[harmonic transition-state theory on r²SCAN+rVV10//rev-vdW-DF2] reaction Cu(dmap)2* → Cu(CH3N(CH3)CH2C(CH3)O)(dmap)* + H* on Al-terminated θ-CuAl2(001) precovered with 21.9 Cu per nm², 1.83 nm² cell, dmap: 1-dimethylamino-2-propoxide (remark: the same calculation in rev-vdW-DF2 missed its lab check on clean surfaces' barriers; the surface itself rearranges; a bond is so stretched that an adsorbate may be little more than its pieces; the layer has a lower arrangement that the search missed; the barrier may be far too high, as the path may not begin at the reactant's lowest pose; the layer rearranges into a lower form than its reference; the layer is metastable; may be too fast, as any rise to the separated fragments isn't counted): log10 of the forward rate constant in s⁻¹ (200 °C) = 1.2, log10 of the forward rate constant in s⁻¹ (300 °C) = 3.4, log10 of the forward rate constant in s⁻¹ (400 °C) = 5.0
[one-shot HSE06 on r²SCAN+rVV10 orbitals and geometries] M-phase (P21/c) Hf0.5Zr0.5O2 (001) film with 6 layers of metal ions and vacuum on both sides, Hf and Zr in alternate planes, 2×1 cell, bare, doped with 1 Ca for Hf and 1 O vacancy per 53 Å² cell, dopants in the second cation layer at the face with the lower vacuum level before doping (remark: not checked against measurements): solution energy (taking up rock-salt CaO and giving off monoclinic HfO2) = 0.478 eV per Ca
[transition-state theory on r²SCAN+rVV10] single Hf adatom on bare CoSi2(111), ending in a Si-Co-Si trilayer (remark: this method missed its lab check on barriers): rate per path of hopping in the easiest direction (25 °C) = 7.7e-18 s⁻¹, rate per path of hopping in the easiest direction (100 °C) = 7.2e-12 s⁻¹, rate per path of hopping in the easiest direction (250 °C) = 4.5e-05 s⁻¹, rate per path of hopping in the easiest direction (400 °C) = 0.27 s⁻¹
[r²SCAN molecular dynamics] clean MgO(100), one impact of a neutral 15 eV Ar atom, incident along the normal, aimed at a point 0.1 Å from the middle of the widest gap between the top atoms, on a line that passes 1.40 Å from O at the top and 1.45 Å from Mg at the top, slab at 0 K (remark: the total energy wasn't well conserved; one trajectory, not a mean): kinetic energy of the atoms that stay (at the run's end, after 230 fs) = 4.11 eV, gain in potential energy (at the run's end, after 230 fs) = 4.17 eV, energy carried off by the damping that stands for the surrounding solid (at the run's end, after 230 fs) = 2.21 eV